## ZnTiN2 in I-42d, (101) surface, ending in half a plane of N over Zn
r2SCAN results
energy of occupied surface states above the valence band maximum: 0.86 eV
unoccupied surface-state position below the conduction band edge: 0.33 eV
tensile surface stress τ averaged over in-plane directions: -1.0 N/m

## double perovskite Ba2ZnMoO6 (111), outermost layer half a plane of Zn, subsurface BaO3
r2SCAN results
energy of occupied surface states above the valence band maximum: 0.22 eV
tensile surface stress τ averaged over in-plane directions: -0.7 N/m